Calculated properties

Q: What does harmonic transition-state theory on r2SCAN+rVV10//rev-vdW-DF2 give for *(CH₃)₂NNH₂ → *CH₃N(CH₂)NH₂ + *H on Ru(0001) predosed with chlorine to 5.9 atoms nm⁻² (supercell area of 1.02 nm²) (remark: the same calculation in rev-vdW-DF2 missed its lab check on clean surfaces' barriers; any barrier to entering the layer is left out; may be too fast, as any rise to the separated fragments isn't counted)?
A: The log10 of the reaction probability per collision from the gas (300 °C, if the layer doesn't block it) is 0.0.